Simulation summary

compound & symmetry & case & method & remark & result \\
\hline
tetragonal Ru$_2$PtNi$_2$Al$_5$ & P4/mmm & (110) surface plane, d$_{slab}$ = 4.3 Å & GGA-PBEsol & doubtful & density of electronic states g(E) within roughly 0.2 eV on either side of the Fermi level 0.803 states/eV per atom \\
tetragonal MoGeSi & I4mm & (110) surface plane, d$_{slab}$ = 11.5 Å & WC & - & density of electronic states g(E) within roughly 0.2 eV on either side of the Fermi level 0.531 states/eV per atom \\
hexagonal NaIn$_2$ & P6/mmm & (10$\bar{1}$1) surface plane, d$_{slab}$ = 11.1 Å & r²SCAN & - & density of electronic states g(E) within roughly 0.2 eV on either side of the Fermi level 0.441 states/eV per atom \\
trigonal Si$_2$CGe & P3m1 & (11$\bar{2}$0) surface plane, d$_{slab}$ = 8.6 Å & GGA-PBEsol & - & density of electronic states g(E) within roughly 0.2 eV on either side of the Fermi level 0.195 states/eV per atom \\
Fe & - & (111) thin film, t ≈ 12 Å, outermost Fe atoms replaced with V & GGA-PBEsol & doubtful & density of electronic states g(E) within roughly 0.2 eV on either side of the Fermi level 0.931 states/eV per atom; DOS spin polarization near E$_F$ 12.46 %; maximum site-projected spin moment 2.305 μ_B \\
monoclinic TiTaSi$_4$ & P2/c & (001) surface plane, d$_{slab}$ = 8.3 Å & GGA-PBEsol & - & density of electronic states g(E) within roughly 0.2 eV on either side of the Fermi level 0.531 states/eV per atom \\
phi-AgIn2 & I4/mcm & (101) surface, 8.9 Å film & GGA-PBE & doubtful & density of electronic states g(E) within roughly 0.2 eV on either side of the Fermi level 0.352 states/eV per atom \\
monoclinic TiSnSe$_4$ & C2/m & 2D sheet, 1L & DFT-LDA & - & density of electronic states g(E) within roughly 0.2 eV on either side of the Fermi level 0.221 states/eV per atom \\
L12 AuCu3 & Pm-3m & (111) surface, 8.6 Å film & GGA-PBEsol & - & density of electronic states g(E) within roughly 0.2 eV on either side of the Fermi level 0.299 states/eV per atom \\
orthorhombic TiTaAl$_4$ & Amm2 & (010) surface plane, d$_{slab}$ = 3.9 Å & r²SCAN & - & density of electronic states g(E) within roughly 0.2 eV on either side of the Fermi level 0.517 states/eV per atom \\
tetragonal BaAl$_4$ & I4/mmm & - & GGA-PBEsol & - & density of electronic states g(E) within roughly 0.2 eV on either side of the Fermi level 0.268 states/eV per atom \\
orthorhombic HfZrNbN$_3$ & Imm2 & (010) surface plane, d$_{slab}$ = 4.5 Å & GGA-PBE & doubtful & density of electronic states g(E) within roughly 0.2 eV on either side of the Fermi level 0.460 states/eV per atom \\
trigonal B$_2$CTe & P3m1 & 2D sheet, 2L & r²SCAN & doubtful: differences from other cells or methods may come from unequal k-meshes, smearings or other settings & density of electronic states g(E) within roughly 0.2 eV on either side of the Fermi level 0.239 states/eV per atom \\
cubic TiC & - & - & DFT-LDA & - & density of electronic states g(E) within roughly 0.2 eV on either side of the Fermi level 0.152 states/eV per atom; Fermi velocity averaged over the Fermi surface 5.573 10⁵ m/s \\
orthorhombic AgCuNiSn & Pmn2$_1$ & (100) surface plane, d$_{slab}$ = 4.5 Å & r²SCAN & doubtful & density of electronic states g(E) within roughly 0.2 eV on either side of the Fermi level 0.610 states/eV per atom \\
hexagonal Pd$_2$BiSb & P$\bar{6}$m2 & (11$\bar{2}$0) surface plane, d$_{slab}$ = 8.4 Å & r²SCAN+rVV10 & - & density of electronic states g(E) within roughly 0.2 eV on either side of the Fermi level 0.451 states/eV per atom \\